Compound	System	Method	Remark	F-H bond length within the adsorbate [Å]
HF/Si-terminated TaSi2(10-12) with an F precoverage of 15.7 nm⁻²	surface cell area 1.53 nm²	rev-vdW-DF2	the surface itself rearranges; the layer rearranges into a lower form than its reference; the layer has a lower arrangement that the search missed; the search may have missed a lower arrangement of the layer; may include a further rebuilding of the surface	0.94